Computed values

TASK gives an O vacancy near the interface between monoclinic HfO2(001) and amorphous SiO2, HfO2 on top (interface 1, 0.7 Å deep in the monoclinic HfO2) (remark: one site in one model; the defect moves or rebonds away from this site; its rebonding leaves an atom further out short of a bond; the same calculation in HSE06 missed its lab check) a height of the +2/0 charge-state transition level above the valence band maximum of monoclinic HfO2 of 4.28 eV, a height of the 0/-1 charge-state transition level above the valence band maximum of monoclinic HfO2 of 4.71 eV and a height of the -1/-2 charge-state transition level above the valence band maximum of monoclinic HfO2 of 4.82 eV.